formula  space group  case  method  E_vac − E_VBM [eV]
(10-10)-oriented zinc hexafluorostannate surface  R-3  film thickness 6.0 Å  PBEsol  8.65